Calculated properties

r2SCAN meta-GGA predicts that a vacancy of Si in 3C-SiC (space group F-43m) (net spin 2 μB at charge 0 and 3 μB at charge -1, in a metastable form at charge 0) (remark: may be a broken-symmetry spin state; such values missed their lab check) has a Franck–Condon shift d_FC in charge state 0, from the geometry of charge state -1 of 0.21 eV, a Huang–Rhys factor in charge state 0, starting from the geometry of charge state -1 of 3.0, an effective mode energy in charge state 0, one-dimensional 0/-1 configuration coordinate of 54 meV, a Franck–Condon shift d_FC in charge state -1, from the geometry of charge state 0 of 0.21 eV, a Huang–Rhys factor in charge state -1, starting from the geometry of charge state 0 of 3.0 and an effective mode energy in charge state -1, one-dimensional 0/-1 configuration coordinate of 55 meV. DD-r²SCAN gives an interstitial Ti atom (Ti_i) in β-Si3N4 (space group P6_3/m) (μ_tot(q = +1) = 3 μB, μ_tot(q = 0) = 2 μB) (remark: one charge is never the lowest (negative U); such values missed their lab check) a Franck–Condon shift d_FC in charge state +1, from the geometry of charge state 0 of 0.93 eV, a Huang–Rhys factor in charge state +1, starting from the geometry of charge state 0 of 15, an effective mode energy in charge state +1, one-dimensional +1/0 configuration coordinate of 52 meV, a Franck–Condon shift d_FC in charge state 0, from the geometry of charge state +1 of 0.58 eV, a Huang–Rhys factor in charge state 0, starting from the geometry of charge state +1 of 11 and an effective mode energy in charge state 0, one-dimensional +1/0 configuration coordinate of 40 meV.